DFT results

ωB97X-D3(BJ) predicts that gaseous Ga(CH2SiMe3)Cl2⁺ (doublet, cation of: dichloro(trimethylsilylmethyl)gallium) has a zero-point energy of 3.801 eV. unimolecular rate theory on ωB97M(2)//PBE0-D3(BJ) gives gaseous Ru(hfac)2(CO)2 (10 Pa in 100 Pa of N2, hfac: hexafluoroacetylacetonate) (remark: the same calculation in ωB97M-V missed its lab check on main-group rates) a log10 of an upper bound on the total one-step unimolecular decomposition rate in s⁻¹ (100 °C) of -7.2, a log10 of an upper bound on the total one-step unimolecular decomposition rate in s⁻¹ (200 °C) of -1.9, a log10 of an upper bound on the total one-step unimolecular decomposition rate in s⁻¹ (300 °C) of 1.6, a log10 of an upper bound on the total one-step unimolecular decomposition rate in s⁻¹ (400 °C) of 4.0 and a temperature at which an upper bound on the total one-step unimolecular decomposition rate reaches 0.01 s⁻¹ of 200 °C.